formula & space group & theory & result \\
\hline
Ca-Ru-Ga compound Ca₆RuGa₂ & P6̄2m, No. 189 & DFT (r2SCAN) & electrons per atom (filled shells, Ru 4d) 8.5; band centre from the Fermi level (filled shells, Ru 4d) -1.02 eV; electrons per atom (filled shells, Ga 4s) 1.7; band centre from the Fermi level (filled shells, Ga 4s) -5.70 eV; electrons per atom (filled shells, Ga 4p) 3.2; band centre from the Fermi level (filled shells, Ga 4p) -1.04 eV \\
Cs₂Cr₂UO₉(NO₃)₂ & P1̄, No. 2 & DFT (r2SCAN) & electrons per atom (filled shells, Cs 5p) 6.0; band centre from the valence band top (filled shells, Cs 5p) -5.34 eV; electrons per atom (filled shells, Cr 3d) 3.9; band centre from the valence band top (filled shells, Cr 3d) -3.51 eV; electrons per atom (filled shells, U 6d) 1.7; band centre from the valence band top (filled shells, U 6d) -3.08 eV \\
NaIn₂PuBr₆ (sodium indium plutonium bromide) & R3, No. 146 & r2SCAN+U & electrons per atom (filled shells, Br 4p) 5.4; band centre from the valence band top (filled shells, Br 4p) -2.12 eV \\
Ag-Au-Zn compound AgAu₃Zn₆ & P2₁/m, No. 11 & DFT (r2SCAN) & electrons per atom (filled shells, Ag 4d) 9.9; band centre from the Fermi level (filled shells, Ag 4d) -5.39 eV; electrons per atom (filled shells, Au 5d) 9.8; band centre from the Fermi level (filled shells, Au 5d) -5.18 eV; electrons per atom (filled shells, Zn 3d) 10; band centre from the Fermi level (filled shells, Zn 3d) -7.88 eV \\
HgCd₂F₆ (mercury cadmium fluoride) & P4₂/mnm, No. 136 & DFT (r2SCAN) & electrons per atom (filled shells, Hg 5d) 9.9; band centre from the valence band top (filled shells, Hg 5d) -3.55 eV; electrons per atom (filled shells, Cd 4d) 9.9; band centre from the valence band top (filled shells, Cd 4d) -5.18 eV; electrons per atom (filled shells, F 2p) 5.8; band centre from the valence band top (filled shells, F 2p) -2.30 eV \\
Ba₃Lu₂OsO₉ (barium lutetium osmium oxide) & P3̄m1, No. 164 & DFT (r2SCAN) & electrons per atom (filled shells, Ba 5p) 5.9; band centre from the Fermi level (filled shells, Ba 5p) -11.93 eV; electrons per atom (filled shells, Lu 5d) 1.3; band centre from the Fermi level (filled shells, Lu 5d) -3.20 eV; electrons per atom (filled shells, Lu 4f) 14; band centre from the Fermi level (filled shells, Lu 4f) -2.24 eV \\
ErCo₂Ge₂ (erbium cobalt germanide) & I4/mmm, No. 139 & DFT (r2SCAN) & electrons per atom (filled shells, Ge 4p) 3.1; band centre from the Fermi level (filled shells, Ge 4p) -3.70 eV \\
Hf-Bi compound HfBi₂ & I4/mcm, No. 140 & r2SCAN+rVV10 & electrons per atom (filled shells, Hf 5d) 3.2; band centre from the Fermi level (filled shells, Hf 5d) -2.22 eV; electrons per atom (filled shells, Bi 6s) 1.7; band centre from the Fermi level (filled shells, Bi 6s) -11.21 eV; electrons per atom (filled shells, Bi 6p) 3.3; band centre from the Fermi level (filled shells, Bi 6p) -3.03 eV \\
Sr₂La₂CuMnO₈ & Pmmm, No. 47 & r2SCAN+U & electrons per atom (filled shells, La 5d) 1.2; band centre from the Fermi level (filled shells, La 5d) -3.75 eV; electrons per atom (filled shells, La 4f) 0.2; band centre from the Fermi level (filled shells, La 4f) -2.96 eV; electrons per atom (filled shells, Cu 3d) 9.0; band centre from the Fermi level (filled shells, Cu 3d) -5.06 eV \\
W-Rh compound WRh₅ & Amm2, No. 38 & DFT (r2SCAN) & electrons per atom (filled shells, W 5d) 4.8; band centre from the Fermi level (filled shells, W 5d) -3.41 eV; electrons per atom (filled shells, Rh 4d) 8.2; band centre from the Fermi level (filled shells, Rh 4d) -3.20 eV \\
Cs₂PdPt₃O₆ (cesium palladium platinum oxide) & R3̄m, No. 166 & DFT (r2SCAN) & electrons per atom (filled shells, O 2p) 4.9; band centre from the valence band top (filled shells, O 2p) -5.03 eV \\
Ni-Cu-Zn compound Ni₂Cu₂Zn & C2/m, No. 12 & DFT (r2SCAN) & electrons per atom (filled shells, Ni 3d) 9.0; band centre from the Fermi level (filled shells, Ni 3d) -1.56 eV; electrons per atom (filled shells, Cu 3d) 9.8; band centre from the Fermi level (filled shells, Cu 3d) -3.18 eV; electrons per atom (filled shells, Zn 3d) 10; band centre from the Fermi level (filled shells, Zn 3d) -7.51 eV \\
Tl₃BiI₄Br₂ & C2, No. 5 & r2SCAN+rVV10 & electrons per atom (filled shells, Tl 6s) 2.0; band centre from the valence band top (filled shells, Tl 6s) -4.05 eV; electrons per atom (filled shells, Tl 6p) 0.9; electrons per atom (filled shells, Bi 6s) 2.0; band centre from the valence band top (filled shells, Bi 6s) -10.37 eV; electrons per atom (filled shells, Bi 6p) 2.2 \\
C₆H₄N₂O₅ & P2₁2₁2₁, No. 19 & r2SCAN+rVV10 & electrons per atom (filled shells, N 2p) 1.8; band centre from the valence band top (filled shells, N 2p) -7.70 eV \\
C₉H₁₄N₂O₄Pt & P1̄, No. 2 & r2SCAN+rVV10 & electrons per atom (filled shells, N 2p) 3.7; band centre from the valence band top (filled shells, N 2p) -6.12 eV; electrons per atom (filled shells, H 1s) 0.7; band centre from the valence band top (filled shells, H 1s) -5.59 eV; electrons per atom (filled shells, Pt 5d) 8.5; band centre from the valence band top (filled shells, Pt 5d) -1.13 eV \\
VCuGe₂ (vanadium copper germanide) & P4/nmm, No. 129 & DFT (r2SCAN) & electrons per atom (filled shells, V 3d) 4.1; band centre from the Fermi level (filled shells, V 3d) -1.85 eV; electrons per atom (filled shells, Cu 3d) 9.7; band centre from the Fermi level (filled shells, Cu 3d) -3.74 eV; electrons per atom (filled shells, Ge 4s) 1.4; band centre from the Fermi level (filled shells, Ge 4s) -9.33 eV \\